Computed values

| Compound | System | Theory | Remark | Result |
|---|---|---|---|---|
| amorphous In-Ga oxide (In:Ga = 1:5) | Ga atom (bonded to 5 O; 3.87 Å from the defect) at interstitial H (charge -1; as a hydroxyl; nearest metals Ga at 2.4 Å, Ga at 2.7 Å, In at 2.7 Å, Ga at 2.8 Å and In at 3.2 Å) | LAK on r2SCAN geometries | such values missed their lab check; a learned potential made the glass; it may ionize in a larger cell; metals trap two of the electrons, and in HSE06 such forms are almost never as stable as charge +1; the sign means little, as η is near 1 | ⁷¹Ga NMR quadrupolar coupling parameter C_Q 10.5 MHz |
| amorphous GaZnO_x (Ga/Zn = 2/1) | Ga atom (bonded to 5 O; 3.85 Å from the defect) at an O vacancy with one H 3.0 Å away (charge -1; as H on metal; the missing O was bonded to 2 Ga and 2 Zn; the metals nearest to the vacant site are Ga at 1.1 Å, Ga at 1.7 Å, Zn at 2.5 Å, Ga at 3.2 Å and Zn at 3.4 Å) | r²SCAN | such values missed their lab check; a learned potential made the glass; metals trap two of the electrons; includes a lasting rearrangement of the glass; the sign means little, as η is near 1 | ⁷¹Ga NMR quadrupolar coupling parameter C_Q -6.1 MHz; asymmetry parameter of the nuclear quadrupole interaction 0.99 |
| amorphous InGaO_x (In/Ga = 1/2) | Ga atom (bonded to 4 O; 3.85 Å from the defect) at an O vacancy (charge +2; the missing O was bonded to 3 In and 1 Ga; nearest metals Ga at 2.3 Å, In at 2.3 Å, In at 2.4 Å, In at 2.7 Å and Ga at 2.9 Å) | r²SCAN | such values missed their lab check; a learned potential made the glass | ⁷¹Ga NMR quadrupolar coupling parameter C_Q -26.4 MHz; asymmetry parameter of the nuclear quadrupole interaction 0.43 |
| amorphous In-Ga-Zn oxide (In:Ga:Zn = 1:4:1) | Ga atom (bonded to 5 O; 3.98 Å from the defect) at an O vacancy holding one H (charge -1; as H on metal; the missing O was bonded to 2 Ga and 1 Zn; nearest metals Ga at 1.5 Å, Ga at 1.5 Å, Zn at 2.1 Å, Zn at 3.5 Å and Zn at 3.6 Å) | HSE06 on r2SCAN geometries | such values missed their lab check; a learned potential made the glass; metals trap two of the electrons, and in HSE06 such forms are almost never as stable as charge +1 | ⁷¹Ga NMR quadrupolar coupling parameter C_Q -23.6 MHz |
| glassy Ga2O3 | Ga atom (bonded to 5 O at 1.88 to 1.97 Å), quenched sample no. 5, free of defects | r²SCAN | such values missed their lab check; a learned potential made the glass | ⁷¹Ga NMR quadrupolar coupling parameter C_Q 14.3 MHz; asymmetry parameter of the nuclear quadrupole interaction 0.75 |
| amorphous Ga-Zn oxide (Ga:Zn = 5:1) | Ga atom (bonded to 5 O; 3.25 Å from the defect) at an O vacancy (charge +2; the missing O was bonded to 3 Ga; nearest metals Ga at 1.6 Å, Ga at 2.2 Å, Ga at 2.6 Å, Ga at 3.3 Å and Ga at 3.4 Å) | LAK on r2SCAN geometries | such values missed their lab check; a learned potential made the glass; includes a lasting rearrangement of the glass | ⁷¹Ga NMR quadrupolar coupling parameter C_Q -26.8 MHz |
| amorphous InGaO_x (In/Ga = 1/1) | Ga atom (bonded to 5 O at 1.89 to 2.00 Å), quenched sample no. 7, free of defects | HSE06 on r2SCAN geometries | such values missed their lab check; a learned potential made the glass | ⁷¹Ga NMR quadrupolar coupling parameter C_Q -22.3 MHz |